Task: estimate the vdW-DF3-opt2 result for P substituting for N in Ti4InBiN2 (space group P-6m2) (1 in 8) (remark: doubtful: it includes the strain energy of another functional's geometry).
Answer: substitution energy 2.14 eV